Calculated properties

Task: estimate the r2SCAN+U result for Y18FeMo5O36 [P-3] (remark: the magnetic order is undecided).
Answer: net moment 0.1 μB/atom

Q: What does r2SCANh give for Ge7Si8SeS32 [P2]?
A: The computed band gap is 2.3 eV.

Task: estimate the r2SCAN+rVV10 result for In4Ga8O15(AsO4)2 [P321].
Answer: energy of formation -1.9 eV/atom

Q: What does a learned potential, on slabs that it relaxed and DFT didn't give for PbHf2SnSe2S4 [P2_1/c]?
A: The mean surface energy of the equilibrium shape, from slabs that a learned potential relaxed and DFT didn't is 0.35 J/m², the share of the equilibrium shape on its main form of face, from slabs that a learned potential relaxed and DFT didn't is 37 %, the flatness of the equilibrium shape, from slabs that a learned potential relaxed and DFT didn't is 1.28, the elongation of the equilibrium shape, from slabs that a learned potential relaxed and DFT didn't is 2.11 and the sphericity of the equilibrium shape, from slabs that a learned potential relaxed and DFT didn't is 0.82.

Q: What does r2SCAN+U give for Mg10Ni3O16(20-1) surface [C2/m] (no spin) (remark: may be polar)?
A: The surface energy is 1.6 J/m2.

Q: What does r2SCAN give for TaCoGe [F-43m]?
A: The energy of formation is -0.5 eV/atom.

Task: estimate the r2SCAN result for Pd5IrTe4 [C2].
Answer: energy of formation -0.3 eV/atom

Task: estimate the r2SCAN result for NiNb4Se8 [P6_3/mmc] (remark: with most of the surface rearranged).
Answer: share of the equilibrium shape on {0001} 45 %

Task: estimate the r2SCAN result for KHg2InS4 [I222].
Answer: net moment 0.0 μB/atom

Task: estimate the HSE06 result for LaNbO4 [P2_1/c].
Answer: net moment 0.0 μB/atom

Q: What does r2SCAN+rVV10 give for Rb2Na [P6_3/mmc]?
A: The volume is 72 Å³/atom.

Q: What does r2SCAN give for HfNiB2(150) surface [Cmcm] (no spin)?
A: The surface energy is 2.8 J/m2.

Q: What does r2SCAN give for GaZr4P2Te4 [P2/m]?
A: The energy of formation is -1.1 eV/atom.

Task: estimate the r2SCAN result for Cu5S3 [P6_3/mmc].
Answer: density 5.20 g/cm³, energy above competing phases 45 meV/atom, cohesive energy 3.74 eV/atom and states at Fermi level 0.29 per eV per atom

Task: estimate the PBEsol result for MgPtZn [Imma].
Answer: density 9.90 g/cm³, energy above competing phases -20 meV/atom and states at Fermi level 0.31 per eV per atom

Task: estimate the r2SCAN result for Rb2Sr2GeNb2O10 [P4/mmm].
Answer: elongation of the equilibrium shape 1, share of the equilibrium shape on its main form of face 74 % and mean surface energy of the equilibrium shape 0.34 J/m²

Task: estimate the r2SCAN result for Sc9Zr4Re23 [P31m].
Answer: volume 17 Å³/atom

Task: estimate the r2SCAN result for CuIn2AsS2 [I-4m2].
Answer: density 5.08 g/cm³, energy above competing phases 34 meV/atom and cohesive energy 3.43 eV/atom

Q: What does r2SCAN+rVV10 give for W3TeS5 [Pm]?
A: The exfoliation energy is 20.9 meV/Å².

Task: estimate the r2SCAN+U+rVV10 result for Cu2V2O7(021) surface [Cmcm].
Answer: surface energy 0.4 J/m2

Task: estimate the r2SCAN result for PaNi [Cmcm].
Answer: root-mean-square Fermi velocity 3.97 10⁵ m/s, plasma frequency along a 5.11 eV, plasma frequency along b 4.35 eV and plasma frequency along c 5.27 eV

Task: estimate the r2SCAN result for Nb13Co11Ge12 [Pm] (remark: the magnetic order is undecided).
Answer: largest atomic moment 0.83 μB, magnetisation 0.00 T and size of the spin polarisation at Fermi level 0.00 %

Task: estimate the r2SCAN+rVV10 result for K5As4 [C2/m].
Answer: bulk modulus 21 GPa

Task: estimate the r2SCAN result for Fe2Ga(210) surface [Pnma].
Answer: work function 4.6 eV

Q: What does r2SCAN give for the (101) surface of Ca2Ti4O7 [I4/mmm]?
A: The work function is 2.3 eV.

Task: estimate the HSE06 result for Sr4Ca6(O2)(PO4)6 [P-3].
Answer: computed least direct gap 4.87 eV and computed band gap with spin-orbit coupling 4.86 eV

Task: estimate the RPA, on RPBE's structures result for CuZnSe2(0001) surface [R3m] (sites: 1).
Answer: adsorption energy of H in the RPA -1.06 eV

Task: estimate the r2SCAN result for the (013) surface of NiPt2 [Pnma].
Answer: work function 5.2 eV

Q: What does r2SCAN, against HSE06's band edges give for interstitial F in Ga10Si2O19 [Cmc21]?
A: The defect's deepest level, from the nearer band edge is 1.50 eV and the defect's acceptor level, above the valence-band top is 1.50 eV.

Q: What does r2SCAN give for Hf5Au2Zn [P4/nmm]?
A: The density is 14.26 g/cm³, the energy above competing phases is 35 meV/atom, the cohesive energy is 5.43 eV/atom and the states at Fermi level is 0.39 per eV per atom.

Q: What does r2SCAN+U+rVV10 give for Cu13O7 [C2/m]?
A: The bulk modulus is 102 GPa.

Task: estimate the r2SCAN result for YCo4B2C [Cmmm].
Answer: energy of formation -0.3 eV/atom